Compound, Space group, Case, Theory, Remark, Defect formation enthalpy ΔH_f [eV]
CuMo2Ti3, "P4/mmm, #123", "v_Mo^{0}, 24-atom cell, μ_i = μ_i(pure element)", r2SCAN, -, 1.92
ordered W0.25Mo0.75S1.75Te0.25, "Pm, #6", "v_S^{0} (site 7 of 7), 24-atom cell, μ_i = μ_i(pure element)", MACE-MPA-0+D3(BJ) (machine-learned potential), -, 3.14
VNb2HfN4, "P3m1, #156", "Va_N^{0} (next to 3 Hf, 1 N and 3 V), 32-atom cell, μ_i = μ_i(pure element)", PBEsol, -, 2.76
VScF6, "Fm-3m, #225", "neutral vanadium antisite on the Sc site, 32-atom cell, μ_i = μ_i(pure element)", r2SCAN+rVV10, "doubtful: the cells may be in different spin or electronic states, so their differences needn't come from the stated change", 3.93
Ac2SrS2H4, "I4/mmm, #139", "S_i^{0}, 45-atom cell, μ_i = μ_i(pure element)", SevenNet-0 (machine-learned potential), -, -1.24
ZnCd5S3Te3, "Cm, #8", "Te_Cd^{0} (site 4 of 5), 36-atom cell, μ_i = μ_i(pure element)", HSE06, doubtful: it includes the strain energy of another functional's geometry, 2.69
BaCuBi, P-6m2, "neutral Bi-on-Cu antisite, 24-atom cell, from the pure elements", AM05, -, 0.03
IrNiSi, P4/nmm, "neutral Ir-on-Ni antisite, 24-atom cell, from the pure elements", BLYP, doubtful: it includes the strain energy of another functional's geometry, 1.12
ordered PbS0.5Se0.5, "Pm, #6", "v_Pb^{0} (site 1 of 6), 24-atom cell, μ_i = μ_i(pure element)", PBEsol, doubtful, 2.22
La2CuZn4Al3, P-4m2, "neutral Zn vacancy (site 3 of 3), 30-atom cell, from the pure elements", MACE-MPA-0 (machine-learned potential), -, 0.96
AgPd6Sb, "P4/mmm, #123", "Sb_Ag^{0}, 32-atom cell, μ_i = μ_i(pure element)", r2SCAN, -, -1.55
PtRhMo2, "P4/mmm, #123", "B_i^{0}, 32-atom cell, μ_i = μ_i(pure element)", r2SCAN, -, 0.70
ordered Hf0.25Zr0.75Se1.5Te0.5, "P3m1, #156", "Te_i^{0}, 36-atom cell, μ_i = μ_i(pure element)", optB88-vdW, doubtful: it includes the strain energy of another functional's geometry, 2.64
Al3Mo4, "I4/mmm, #139", "v_Mo^{0} (next to 5 Al and 9 Mo), supercell size: 35 atoms, chemical potential limit: Al-rich", r2SCAN, -, 1.80
IrFe7, "I4/mmm, #139", "v_Ir^{0}, supercell size: 32 atoms, chemical potential limit: Ir-rich", SevenNet-l3i5 (machine-learned potential), -, 2.28
ordered Mg0.5Hg0.5I, "P63/mmc, #194", "v_Hg^{0}, 32-atom cell, μ_i = μ_i(pure element)", r2SCAN, -, -0.27
SrIn8, I4/mmm, "neutral Sr interstitial, 27-atom cell, In-rich", MS-PBEl, doubtful: it includes the strain energy of another functional's geometry, 1.30
Mn2La2CGe2, "C2/m, #12", "v_Ge^{0}, 28-atom cell, μ_i = μ_i(pure element)", r2SCAN+rVV10, doubtful: it includes the strain energy of another functional's geometry, -0.30
ordered Hf0.5Zr0.5GeO4, "Pm, #6", "v_O^{0} (site 6 of 8), 24-atom cell, μ_i = μ_i(pure element)", rev-vdW-DF2, doubtful: it includes the strain energy of another functional's geometry, 4.63
SnNiCu2O4, "P2/m, #10", "O_i^{0}, 32-atom cell, μ_i = μ_i(pure element)", r2SCAN+rVV10, -, -0.70
ordered Ga0.75Al0.25P, "P3m1, #156", "Ga_P^{0} (site 3 of 8), 48-atom cell, μ_i = μ_i(pure element)", r2SCAN, -, 2.82
Pb4SnSTe4, C2/m, "neutral Sn interstitial, 30-atom cell, from the pure elements", r2SCAN, -, 2.58
AuI, "C2/m, #12", "v_Au^{0} (site 2 of 2), supercell size: 32 atoms, chemical potential limit: I-rich", HSE06+D3(BJ), doubtful: it includes the strain energy of another functional's geometry, 0.20
Pd3In2S2, R-3m, "neutral O interstitial, 28-atom cell, from the pure elements", PBEsol, -, -0.27
Al2SnO4, "Ama2, #40", "v_Sn^{0}, 42-atom cell, μ_i = μ_i(pure element)", PBEsol, -, 4.28
Co8Ge3Si5, R3, "neutral B interstitial, 64-atom cell, from the pure elements", r2SCAN, -, 2.60
Ga2Mg3Ba, "P-1, #2", "v_Mg^{0} (next to 3 Ga and 6 Mg), 36-atom cell, μ_i = μ_i(pure element)", r2SCAN, -, 1.26
ZrTiCSe, P63mc, "neutral Ti interstitial, 32-atom cell, from the pure elements", PBEsol, -, 4.48
Ir4FeCa2Ge3, "P-4m2, #115", "Ge_i^{0}, 30-atom cell, μ_i = μ_i(pure element)", LDA, not the ground state; doubtful: it includes the strain energy of another functional's geometry, 0.87
InOsBa2O6, "Fm-3m, #225", "v_In^{0}, 40-atom cell, μ_i = μ_i(pure element)", MACE-MPA-0+D3(BJ) (machine-learned potential), not the ground state, 1.72
CdI2, -, "v_I^{0} in a sheet, supercell size: 36 atoms, chemical potential limit: I-rich", r2SCAN+rVV10, -, 3.26
AuAgCl4, -, "v_Cl^{0} (1-fold site) in a sheet, 36-atom cell, μ_i = μ_i(pure element)", r2SCAN, doubtful: a label or description may not fit the structure that was computed, 1.62